Task: estimate the RPBE result for AgCu5AlSn (space group R3m).
Answer: volume 15.2 Å³/atom